DFT results

| crystal | symmetry | case | method | magnetization M [μB per atom] |
|---|---|---|---|---|
| Ta3Nb2Fe | Cmmm | spins alternating (110) planes | PBEsol | 0.00 |